Calculated properties

Calculations on one Sr adatom on unsupported monolayer graphene bearing a divacancy in the 555-777 configuration (adatom at its binding site) with r2SCAN+rVV10 yield a net Bader charge of Sr of 1.53 e, a Hirshfeld moment on Sr of 0.00 μB, a total spin moment M_tot of 0 μB and a closest Sr–C distance of 2.62 Å.